{"formula": "Mg3Au12In", "sg": "P4/mmm", "case": "neutral Au vacancy (site 5 of 5), 32-atom cell, from the pure elements", "xc": "vdW-DF2", "remark": "doubtful: it includes the strain energy of another functional's geometry", "defect formation energy [eV]": -0.55}
{"formula": "trigonal Pt2 Se10 Sn2 Ta1", "sg": "P-3m1", "case": "Ta_Sn[0], 45-atom host supercell, chemical potentials taken from the elemental phases", "xc": "rev-vdW-DF2", "remark": "doubtful: it includes the strain energy of another functional's geometry", "defect formation energy [eV]": -1.15}
{"formula": "cubic Cs2 F6 Na1 W1", "sg": "Fm-3m", "case": "Vac_F[0], 30-atom host supercell, chemical potentials taken from the elemental phases", "xc": "r2SCAN meta-GGA", "defect formation energy [eV]": 5.61}
{"formula": "tetragonal Co3 Fe1 Si4 Y2", "sg": "P-4m2", "case": "Vac_Co[0] (site 3 of 3), 40-atom host supercell, chemical potentials taken from the elemental phases", "xc": "r2SCAN meta-GGA", "defect formation energy [eV]": 1.72}
{"formula": "B1 InN", "case": "F_i[0], 32-atom host supercell, chemical potentials taken from the elemental phases", "xc": "r2SCAN meta-GGA", "defect formation energy [eV]": 1.71}
{"formula": "L12 MnPd3", "sg": "Pm-3m", "case": "neutral Mn vacancy, 32-atom cell, Mn-rich", "xc": "r2SCAN meta-GGA", "defect formation energy [eV]": 2.72}
{"formula": "rhombohedral Mg5 N8 Ta3", "sg": "R-3m", "case": "Vac_Ta[0], 32-atom host supercell, chemical potentials taken from the elemental phases", "xc": "r2SCAN meta-GGA", "defect formation energy [eV]": 9.05}
{"formula": "LuSb2O4Cl", "sg": "P4/mmm", "case": "neutral Sb-on-Lu antisite, 32-atom cell, from the pure elements", "xc": "MACE-MPA-0 (machine-learned potential)", "defect formation energy [eV]": 6.99}
{"formula": "Ca2ZnGa3Al4", "sg": "P-4m2", "case": "neutral Ga interstitial, 30-atom cell, from the pure elements", "xc": "vdW-DF2", "remark": "doubtful: it includes the strain energy of another functional's geometry", "defect formation energy [eV]": 3.07}
{"formula": "cubic Cu6 Nb1 O8", "sg": "Fm-3m", "case": "Vac_Cu[0], 30-atom host supercell, chemical potentials taken from the elemental phases", "xc": "r2SCAN+D3(BJ)", "remark": "doubtful: it includes the strain energy of another functional's geometry", "defect formation energy [eV]": -0.09}
{"formula": "monoclinic Al5 Co5 Ni2", "sg": "C2", "case": "Co_Al[0] (next to 8 Al, 2 Co and 2 Ni), 36-atom host supercell, chemical potentials taken from the elemental phases", "xc": "r2SCAN meta-GGA", "remark": "doubtful: it includes the strain energy of another functional's geometry", "defect formation energy [eV]": -0.59}
{"formula": "tetragonal Pd2 V1 Zn1", "sg": "P4/mmm", "case": "Pd_Zn[0], 32-atom host supercell, chemical potentials taken from the elemental phases", "xc": "DFT (PBEsol)", "defect formation energy [eV]": 0.57}